Formula; Symmetry; Theory; Result; lab value
LuAgTe2; P3m1, no. 156; vdW-DF-cx; formation energy from the elements -0.77 eV atom⁻¹; -
rhombohedral B13C2; -; DFT (r2SCAN); cell volume per atom 7.3 A^3/atom; -
NaRhTiO4; Cmc21, no. 36; DFT (r2SCAN); "D_calc 5.38 g/cm³; energy relative to competing phases 50 meV per atom; cohesive energy (E_coh) 5.37 eV atom⁻¹"; -
ErAl3C3; P63/mmc; DFT (r2SCAN); "shear modulus μ 150.8 GPa; modulus of elasticity in tension 350 GPa"; -
fluorite CdF2; -; r2SCAN+rVV10; formation energy from the elements -2.53 eV atom⁻¹; formation enthalpy = -700.4 kJ/mol (298 K, fluorine bomb calorimetry)
KLaMg4As4; C2/c, no. 15; DFT (r2SCAN); cell volume per atom 25.0 A^3/atom; -
Ba2Mo5O8N; P4/mmm, no. 123; DFT (r2SCAN); cell volume per atom 12.7 A^3/atom; -
LaRh2Cu3; P6/mmm; DFT (r2SCAN); formation energy from the elements -0.29 eV atom⁻¹; -
KInTe2; I-42d, no. 122; hybrid DFT (HSE06); "calculated minimum direct band gap 2.04 eV; D_calc 4.08 g/cm³; energy relative to competing phases 39 meV per atom"; -
MgRh3B; Pm-3m, no. 221; DFT (r2SCAN); formation energy from the elements -0.41 eV atom⁻¹; -
PdICl; Pca21, no. 29; r2SCAN+rVV10; energy relative to competing phases 28 meV per atom; -
KNaS2; P63/mmc, no. 194; DFT (r2SCAN); calculated minimum direct band gap 1.52 eV; -